Crystal; Symmetry; Functional; Nearest-neighbour Ni–Zn distance [Å]; Shortest Cu–Cu distance [Å]; Nearest-neighbour Cu–Zn distance [Å]
Cu2NiZn; Pmm2; DFT (r2SCAN); 2.50; 2.51; 2.51